Simulation summary

[r²SCAN+rVV10] Mg2PCl (space group I-42d): density = 1.94 g/cc, ΔE vs. competing phases = 205 meV per atom, E_coh = 3.26 eV per atom
[r²SCAN+rVV10] BaMgZr2S6 (space group P-31m, no. 162): density = 3.36 g/cc, ΔE vs. competing phases = 43 meV per atom, E_coh = 5.36 eV per atom
[r2SCAN] Li2AuCl (space group R-3m, no. 166): density = 5.82 g/cc, ΔE vs. competing phases = 178 meV per atom, E_coh = 3.09 eV per atom
[r2SCAN] RbYMgF6 (space group F-43m, no. 216): density = 3.56 g/cc, ΔE vs. competing phases = 74 meV per atom, E_coh = 5.21 eV per atom
[r2SCAN] UNBr (uranium nitride bromide) (space group P4/nmm, no. 129): density = 8.37 g/cc, ΔE vs. competing phases = -101 meV per atom, E_coh = 5.70 eV per atom, electronic density of states at the Fermi level N(E_F) = 0.47 per eV per atom
[r2SCAN] Cr2RhO4 (space group Fd-3m, no. 227): density = 5.83 g/cc, ΔE vs. competing phases = 185 meV per atom, E_coh = 5.16 eV per atom
[r²SCAN+rVV10] FeCr2S4 (iron thiochromite) (space group C2/m, no. 12): density = 4.17 g/cc, ΔE vs. competing phases = 21 meV per atom, E_coh = 4.45 eV per atom [experiment: FeCr2S4 (daubréelite, Fd-3m): density 3.81 g/cm³ (measured density, natural mineral)]
[PBE] HfTa2V6 (space group Imma, no. 74): density = 10.06 g/cc, E_coh = 6.17 eV per atom, electronic density of states at the Fermi level N(E_F) = 1.87 per eV per atom
[r2SCAN] Na4Mo5O16 (space group I4/mmm): density = 4.55 g/cc, ΔE vs. competing phases = 53 meV per atom, E_coh = 5.26 eV per atom, electronic density of states at the Fermi level N(E_F) = 0.14 per eV per atom
[r²SCAN+rVV10] HgO (space group Pccn): density = 10.86 g/cc, E_coh = 2.22 eV per atom [experiment: HgO (Pnma): density 11.14 g/cm³ (293 K, red form); HgO (rhombic, Pnma): cohesive energy 2.0619 eV per atom (0 K)]
[r²SCAN+rVV10] antifluorite disodium telluride: density = 3.04 g/cc, ΔE vs. competing phases = -202 meV per atom, E_coh = 2.69 eV per atom [experiment: density 2.93 g/cm³ (fluorite, X-ray), cohesive energy 2.52 eV per atom (heats of formation)]
[r2SCAN] Cr2VO5 (space group Cc): density = 4.90 g/cc, E_coh = 5.72 eV per atom